Computed values

| compound | system | functional | remark | shortest bond from adsorbate C to surface N [Å] | shortest hydrogen bond (N-H···O, from the surface's H to the acceptor) [Å] | largest change in C-C bond length on adsorption [Å] | largest change in C-O bond length on adsorption [Å] | largest change in O-H bond length on adsorption [Å] |
|---|---|---|---|---|---|---|---|---|
| hexafluoroacetylacetone (enol) adsorbed on β-Si3N4(0001) with 6.0 NH2 and 6.0 NH per nm² | undissociated, 0.67 molecules/nm² | r2SCAN+rVV10 | at best metastable, as a reacted form is lower in r2SCAN+rVV10 | 1.55 | 1.91 | 0.122 | 0.060 | 0.030 |